DFT results

r²SCAN predicts that PdRb2CsF6 (No. 14) has a number of electrons in occupied 2p states per F atom of 5.7 and an occupied F 2p band center relative to the valence band maximum of -3.57 eV.
r²SCAN predicts that Y2Ir3PdGa4 (P-4m2) has a number of electrons in occupied 4d states per Y atom of 1.8, an Y 4d-band center vs. EF (occupied states) of -2.94 eV, a number of electrons in occupied 5d states per Ir atom of 8.1, an Ir 5d-band center vs. EF (occupied states) of -2.75 eV, a number of electrons in occupied 4d states per Pd atom of 9.2 and a Pd 4d-band center vs. EF (occupied states) of -3.72 eV.
r²SCAN predicts that GaAu4La5 (No. 123) has a number of electrons in occupied 4s states per Ga atom of 1.2, a Ga 4s-band center vs. EF (occupied states) of -5.93 eV, a number of electrons in occupied 4p states per Ga atom of 2.0 and a Ga 4p-band center vs. EF (occupied states) of -1.39 eV.
r²SCAN gives SrIn2Al2 (I4/mmm) a number of electrons in occupied 5s states per In atom of 1.1, an In 5s-band center vs. EF (occupied states) of -6.54 eV, a number of electrons in occupied 5p states per In atom of 2.6, an In 5p-band center vs. EF (occupied states) of -3.03 eV, a number of electrons in occupied 3p states per Al atom of 2.1 and an Al 3p-band center vs. EF (occupied states) of -3.49 eV.
r²SCAN predicts that ZnRu2Hf (No. 123) has a number of electrons in occupied 5d states per Hf atom of 3.0, a Hf 5d-band center vs. EF (occupied states) of -2.87 eV, a number of electrons in occupied 4d states per Ru atom of 7.6, a Ru 4d-band center vs. EF (occupied states) of -2.14 eV, a number of electrons in occupied 3d states per Zn atom of 9.9 and a Zn 3d-band center vs. EF (occupied states) of -6.85 eV.
r2SCAN+rVV10 predicts that SnErCsI6 (No. 149) has a number of electrons in occupied 5p states per Cs atom of 6.0, an occupied Cs 5p band center relative to the valence band maximum of -7.80 eV, a number of electrons in occupied 5d states per Er atom of 1.8, a number of electrons in occupied 5s states per Sn atom of 2.0, an occupied Sn 5s band center relative to the valence band maximum of -5.09 eV and a number of electrons in occupied 5p states per Sn atom of 1.6.
r²SCAN predicts that Zr9Mo4Ru (P63/mmc) has a number of electrons in occupied 4d states per Zr atom of 3.0, a Zr 4d-band center vs. EF (occupied states) of -1.64 eV, a number of electrons in occupied 4d states per Mo atom of 5.3, a Mo 4d-band center vs. EF (occupied states) of -2.01 eV, a number of electrons in occupied 4d states per Ru atom of 7.5 and a Ru 4d-band center vs. EF (occupied states) of -2.80 eV.
r²SCAN predicts that Ti2VPt (P42/mmc) has a number of electrons in occupied 3d states per Ti atom of 3.0, a Ti 3d-band center vs. EF (occupied states) of -1.48 eV, a number of electrons in occupied 3d states per V atom of 3.9, a V 3d-band center vs. EF (occupied states) of -1.40 eV, a number of electrons in occupied 5d states per Pt atom of 8.8 and a Pt 5d-band center vs. EF (occupied states) of -4.33 eV.
r²SCAN gives In2IrHf6 (No. 189) a number of electrons in occupied 5d states per Hf atom of 3.0, a Hf 5d-band center vs. EF (occupied states) of -1.74 eV, a number of electrons in occupied 5d states per Ir atom of 7.8, an Ir 5d-band center vs. EF (occupied states) of -3.60 eV, a number of electrons in occupied 5s states per In atom of 1.1 and an In 5s-band center vs. EF (occupied states) of -6.04 eV.
r2SCAN+rVV10 predicts that K6HgS4 (P63mc) has a number of electrons in occupied 3p states per K atom of 6.0, an occupied K 3p band center relative to the valence band maximum of -13.27 eV, a number of electrons in occupied 5d states per Hg atom of 10, an occupied Hg 5d band center relative to the valence band maximum of -5.71 eV, a number of electrons in occupied 3p states per S atom of 5.3 and an occupied S 3p band center relative to the valence band maximum of -0.79 eV.
r²SCAN predicts that Mg6ZnSn (Amm2) has a number of electrons in occupied 3d states per Zn atom of 10, a Zn 3d-band center vs. EF (occupied states) of -7.42 eV, a number of electrons in occupied 5s states per Sn atom of 1.8, a Sn 5s-band center vs. EF (occupied states) of -7.59 eV, a number of electrons in occupied 5p states per Sn atom of 4.1 and a Sn 5p-band center vs. EF (occupied states) of -3.06 eV.
r²SCAN predicts that AuCu7Pt4 (No. 164) has a number of electrons in occupied 5d states per Pt atom of 9.1, a Pt 5d-band center vs. EF (occupied states) of -3.57 eV, a number of electrons in occupied 3d states per Cu atom of 9.8, a Cu 3d-band center vs. EF (occupied states) of -2.57 eV, a number of electrons in occupied 5d states per Au atom of 9.7 and an Au 5d-band center vs. EF (occupied states) of -5.03 eV.